Computed values

compound	symmetry	case	functional	remark	result
Sc2O3	#167	-3% uniaxial strain along [1-100], other dimensions held	r²SCAN	-	energy relative to the unstrained cell 11.37 meV/atom; uniaxial stress, positive in tension -10.60 GPa
Ag11CuSn4	Pm	-2% biaxial strain in the (001) plane	SevenNet-0 (machine-learned potential)	-	energy relative to the unstrained cell 2.555 meV/atom; mean in-plane stress, positive in tension -1.029 GPa
Mg3P2	#224	+1.5% biaxial strain in the (111) plane	r²SCAN	-	energy relative to the unstrained cell 4.002 meV/atom; mean in-plane stress, positive in tension 1.958 GPa
C	-	two-dimensional (2D) nanosheet, +1.5% biaxial strain in its plane	rSCAN	-	energy relative to the unstrained cell 13.74 meV/atom; mean in-plane stress, positive in tension 6.127 N/m
ZrTiSi2	Pmc21	-1% uniaxial strain along [001]	PET-OMat-S (machine-learned potential)	-	energy relative to the unstrained cell 0.782 meV/atom; uniaxial stress, positive in tension -1.555 GPa
ZnCdO2	#115	-1.5% uniaxial strain along [100]	PBEsol	-	energy relative to the unstrained cell 0.778 meV/atom; uniaxial stress, positive in tension -1.212 GPa
Ga3In5Te8	#5	+1.5% shear strain between [100] and [010]	PBEsol	-	energy relative to the unstrained cell 0.371 meV/atom; shear stress 0.269 GPa
wurtzite CdS	#186	+1.2% uniaxial strain along [0001]	PBEsol	-	energy relative to the unstrained cell 0.729 meV/atom; uniaxial stress, positive in tension 0.803 GPa
ZrHfSi2O8	#119	-3% biaxial strain in the (110) plane	PBEsol	doubtful	energy relative to the unstrained cell 21.51 meV/atom
SnZrS2Se2	#8	+2.4% biaxial strain in the (100) plane, other dimensions held	PBE+D3(BJ)	-	energy relative to the unstrained cell 9.520 meV/atom; mean in-plane stress, positive in tension 2.774 GPa
Y2CsCAs	#99	-1% biaxial strain in the (001) plane	PET-MAD-S 1.6 (machine-learned potential)	-	energy relative to the unstrained cell 2.254 meV/atom; mean in-plane stress, positive in tension -1.048 GPa
TiWSn4	Fdd2	+1.5% biaxial strain in the (001) plane	PET-MAD-S 1.6 (machine-learned potential)	-	energy relative to the unstrained cell 4.955 meV/atom; mean in-plane stress, positive in tension 2.413 GPa
AlInSb2	#8	+0.75% biaxial strain in the (010) plane	PET-MAD-S 1.6 (machine-learned potential)	-	energy relative to the unstrained cell 0.936 meV/atom; mean in-plane stress, positive in tension 0.644 GPa
SiGe	#187	+1.6% biaxial strain in the (0001) plane	Tersoff (force field)	-	energy relative to the unstrained cell 6.634 meV/atom; mean in-plane stress, positive in tension 3.047 GPa
Cd2TeSe	P-4m2	-3.6% biaxial strain in the (110) plane, other dimensions held	PET-OMat-S (machine-learned potential)	-	energy relative to the unstrained cell 24.45 meV/atom; mean in-plane stress, positive in tension -3.555 GPa
MoWSe2Te2	#156	+0.75% biaxial strain in the (0001) plane	PET-MAD-S 1.6+D3(BJ) (machine-learned potential)	-	energy relative to the unstrained cell 1.331 meV/atom; mean in-plane stress, positive in tension 1.230 GPa
GeSiO4	Cmmm	+1% uniaxial strain along [010]	PBE	-	energy relative to the unstrained cell 1.143 meV/atom; uniaxial stress, positive in tension 4.121 GPa
SnSSe	#164	-2.4% biaxial strain in the (0001) plane	PET-OMat-S+D3(BJ) (machine-learned potential)	-	energy relative to the unstrained cell 12.38 meV/atom; mean in-plane stress, positive in tension -3.432 GPa
AlInO3	#161	+1% biaxial strain in the (10-10) plane, other dimensions held	PBE	-	energy relative to the unstrained cell 2.122 meV/atom; mean in-plane stress, positive in tension 3.615 GPa
MoW2Si6	#21	-3% biaxial strain in the (010) plane, other dimensions held	PBEsol	-	energy relative to the unstrained cell 48.14 meV/atom; mean in-plane stress, positive in tension -20.64 GPa
O3-ScNaO2	#166	-1.5% biaxial strain in the (0001) plane	PBEsol	-	energy relative to the unstrained cell 5.820 meV/atom; mean in-plane stress, positive in tension -5.174 GPa
MgZnO2	C2/m	-2.4% uniaxial strain along [100]	PBEsol	-	energy relative to the unstrained cell 5.016 meV/atom; uniaxial stress, positive in tension -6.502 GPa
CaH2O2	P-3m1	-0.75% biaxial strain in the (0001) plane	PET-OMat-S+D3(BJ) (machine-learned potential)	-	energy relative to the unstrained cell 0.477 meV/atom; mean in-plane stress, positive in tension -0.972 GPa
Zn2SSe	#31	+0.8% biaxial strain in the (010) plane	PBE+D3(BJ)	-	energy relative to the unstrained cell 0.976 meV/atom; mean in-plane stress, positive in tension 0.956 GPa
AlCuRbN2	#115	+0.5% biaxial strain in the (001) plane	PET-OMat-S (machine-learned potential)	-	energy relative to the unstrained cell 0.386 meV/atom; mean in-plane stress, positive in tension 0.722 GPa
Al6Cu3Mn2Re	#12	+1.5% uniaxial strain along [001]	PET-OMat-S (machine-learned potential)	-	energy relative to the unstrained cell 0.839 meV/atom; uniaxial stress, positive in tension 1.396 GPa
AlIn6PAs6	#8	+2% biaxial strain in the (010) plane	r²SCAN	-	energy relative to the unstrained cell 8.208 meV/atom; mean in-plane stress, positive in tension 2.382 GPa
Al2B3N2P3	#8	+3% uniaxial strain along [010]	MACE-MPA-0 (machine-learned potential)	-	energy relative to the unstrained cell 4.590 meV/atom; uniaxial stress, positive in tension 4.053 GPa
SnGeS3Se	#1	+3% biaxial strain in the (001) plane	LDA	-	energy relative to the unstrained cell 1.532 meV/atom; mean in-plane stress, positive in tension 0.310 GPa
Ga3InAs4	#215	-2.4% biaxial strain in the (001) plane	HSE06+D3(BJ)-ATM	doubtful: it includes the strain energy of another functional's geometry	energy relative to the unstrained cell 3.325 meV/atom
Ru3WO8	#47	+1% biaxial strain in the (001) plane	PET-MAD-S 1.6 (machine-learned potential)	-	energy relative to the unstrained cell 3.909 meV/atom; mean in-plane stress, positive in tension 5.754 GPa
Al3In3PAs5	#156	+1.5% biaxial strain in the (0001) plane	PET-OMAD-S (machine-learned potential)	-	energy relative to the unstrained cell 4.369 meV/atom; mean in-plane stress, positive in tension 1.832 GPa